First-principles data

r2SCAN+rVV10 run on amorphous HfO2 with 6.7 OH per nm², reaction [CHO2]* + HfCl4 → Cl* + [CHO2]HfCl3* at a full inhibitor layer of HCOOH (bound by HCOOH + OH* → CHO2* + H2O; 6.7 per nm²), less one molecule per cell,, 1.19 nm² cell (remark: not checked against measurements; from a constrained structure, not a true saddle; one patch of a glass that a learned potential made) finished: transition-state energy (relative to the separated reactants) = -1.02 eV, activation barrier (from the adsorbed state) = 0.30 eV
PBE0-D3(BJ) on r2SCAN+rVV10 geometries run on fluorosilicate glass (SiOF) with 7% F (modelled as Si36F8O68), reaction Si-O + H2 → Si-H + H-O of one molecule with one Si-O bond, at one 1.63 Å bond picked for a low product, with the attacked Si bonded to 4 O, and the leaving O to 2 Si at an angle of 123° to the bond (remark: barely checked against measurements; the glass is a bond-switching model; probably about 0.2 eV too low, to judge by coupled cluster on molecules) finished: transition-state energy (relative to the free gas and the empty glass) = 2.18 eV, activation barrier (from the molecule's lowest state beside the bond) = 2.22 eV
rev-vdW-DF2//r2SCAN+rVV10 run on bare cobalt(0001), reaction [C6H5N]H* + MoO2Cl2 → [C6H5N]MoO2Cl* + HCl at a full inhibitor layer of aniline (bound by aniline → C6H6N* + ½ H2; 2.0 per nm²), 1.47 nm² cell (remark: not checked against measurements; from a constrained structure, not a true saddle) finished: transition-state energy (relative to the separated reactants) = -0.59 eV, activation barrier (from the adsorbed state) = 0.76 eV
r2SCAN+rVV10 run on non-crystalline SiO2 with 4.1 surface OH groups per square nanometer, reaction O-H* + Zr(NMe2)4 → O-Zr(NMe2)3* + HNMe2 (Zr(NMe2)4 = tetrakis(dimethylamido)zirconium) at a full inhibitor layer of acetic acid (bound by AcOH + OH* → C2H3O2* + H2O; 3.4 per nm²), 1.45 nm² cell (remark: not checked against measurements; from a constrained structure, not a true saddle; one patch of a glass that a learned potential made; the slab has a lower form) finished: transition-state energy (relative to the separated reactants) = -0.03 eV, activation barrier (from the adsorbed state) = 1.06 eV
optB88-vdW//r2SCAN+rVV10 run on amorphous Ta2O5 with 4.7 OH per nm², reaction [C4H9O3P]H* + Hf(NMe2)4 → [C4H9O3P]Hf(NMe2)3* + HNMe2 (Hf(NMe2)4 = tetrakis(dimethylamido)hafnium) at a full inhibitor layer of butylphosphonic acid (bound by BuPO3H2 + OH* → PC4H10O3* + H2O; 4.7 per nm²), 1.27 nm² cell (remark: not checked against measurements; an unconfirmed saddle; one patch of a glass that a learned potential made; the slab has a lower form) finished: transition-state energy (relative to the separated reactants) = 0.01 eV, activation barrier (from the adsorbed state) = 1.00 eV
r2SCAN on r2SCAN+rVV10 geometries run on methyl-terminated OSG (SiCOH) with Me/Si ≈ 0.67 (Si27C18O45H54 cell), reaction Si-O + HF → Si-F + H-O of one molecule with one Si-O bond, at one 1.63 Å bond picked as typical, with the attacked Si bonded to 3 O and 1 C, and the leaving O to 2 Si at an angle of 145° to the bond (remark: barely checked against measurements; the glass is a bond-switching model; probably about 0.2 eV too low, to judge by coupled cluster on molecules) finished: transition-state energy (relative to the free gas and the empty glass) = 1.04 eV, activation barrier (from the molecule's lowest state beside the bond) = 1.33 eV
optB88-vdW//r2SCAN+rVV10 run on bare copper(111), reaction C4H10O3P* + H2O → BuPO3H2 + OH* at a full inhibitor layer of butylphosphonic acid (bound by BuPO3H2 → PC4H10O3* + ½ H2; 5.4 per nm²), 1.48 nm² cell (remark: r2SCAN+rVV10 missed its lab check on layers' densities and losses; other bonds change too) finished: transition-state energy (relative to the separated reactants) = 0.71 eV, reaction energy (from the separated reactants to the adsorbed products) = 0.27 eV, reaction energy (from the separated reactants to the separated products) = 1.90 eV, desorption energy of the gaseous product = 1.63 eV
ωB97M-V//r2SCAN+rVV10 run on amorphous Al2O3 with 7.2 OH per nm², reaction O-[C3H9Si]* + Mo(NtBu)2(NMe2)2 → O-Mo(NtBu)2(NMe2)* + [C3H9Si]NMe2 (Mo(NtBu)2(NMe2)2 = bis(tert-butylimido)bis(dimethylamido)molybdenum) at a full inhibitor layer of (dimethylamino)trimethylsilane (bound by SiMe3(NMe2) + H* → SiC3H9* + C2H7N; 2.7 per nm²), less one molecule per cell,, 1.11 nm² cell (remark: not checked against measurements; one patch of a glass that a learned potential made; the slab has a lower form) finished: transition-state energy (relative to the separated reactants) = 0.25 eV, reaction energy (from the separated reactants to the adsorbed products) = -0.16 eV, reaction energy (from the separated reactants to the separated products) = -0.08 eV
HSE06-D3(BJ)//r2SCAN+rVV10 run on Si(100) (2×1) reconstructed surface with every dimer atom capped by one H, reaction Si-H* + Mo(C6H6)2 → Si-Mo(C6H6)(C6H6·H)*, 1.18 nm² cell (remark: r2SCAN+rVV10 missed its lab check on barriers; a lower path may exist; a structure isn't fully relaxed) finished: transition-state energy (relative to the separated reactants) = 1.45 eV
r2SCAN+rVV10 run on OH-terminated disordered RuO2 layer on Ru(0001) at 3.8 OH/nm², modelling native ruthenium oxide, reaction Ru(tmm)(CO)3 → Ru(tmm)(CO)2* + CO (Ru(tmm)(CO)3 = tricarbonyl(trimethylenemethane)ruthenium) at a full inhibitor layer of (dimethylamino)trimethylsilane (bound by SiMe3(NMe2) + H* → SiC3H9* + C2H7N; 2.5 per nm²), less one molecule per cell,, 1.57 nm² cell (remark: not checked against measurements; from a constrained structure, not a true saddle; one patch of a glass that a learned potential made; the true top may be higher) finished: transition-state energy (relative to the separated reactants) = 0.35 eV, activation barrier (from the adsorbed state) = 1.06 eV, shift of the transition-state energy by the inhibitor (inhibited less uninhibited surface, each at its best site) = 0.03 eV
optB88-vdW//r2SCAN+rVV10 run on a-Si3N4 with 4.3 NH2/nm² and 4.3 NH/nm², reaction Mo(CO)6 → Mo(CO)5* + CO at a full inhibitor layer of acetylacetone (enol) (bound by Hacac + NH2* → C5H7O2* + NH3; 3.4 per nm²), less one molecule per cell,, 1.16 nm² cell (remark: not checked against measurements; from a constrained structure, not a true saddle; its edge-sharing tetrahedra may be unusually reactive; one patch of a glass that a learned potential made; the slab has a lower form) finished: transition-state energy (relative to the separated reactants) = 1.10 eV, activation barrier (from the adsorbed state) = 1.98 eV, shift of the transition-state energy by the inhibitor (inhibited less uninhibited surface, each at its best site) = 0.67 eV
r2SCAN+rVV10 run on Si28B6P4O75 model of BPSG with three B and two P for every 14 Si, reaction P=O + HF → P(F)-OH of one molecule with one P=O bond, at one 1.45 Å bond picked for a low transition state, with the attacked P bonded to 4 O, and the double bond's O to 1 P (remark: barely checked against measurements; the glass is a bond-switching model; other bonds change too; probably about 0.2 eV too low, to judge by coupled cluster on molecules; the highest of 2 saddles; a higher saddle may lie on the way) finished: transition-state energy (relative to the free gas and the empty glass) = 0.07 eV, activation barrier (from the molecule's lowest state beside the bond) = 0.78 eV